DFT results

DFT (PBEsol) run on nickel (No. 225), loosely packed step along the [11-2] direction on the (111) facet, obtained from the unreconstructed stepped (354) surface with single-layer steps and 9.8 Å terraces (remark: such dipoles came out smaller than the few measured ones) finished: step-edge dipole p_step per unit cell along the step (positive if the work function drops) = 0.319 D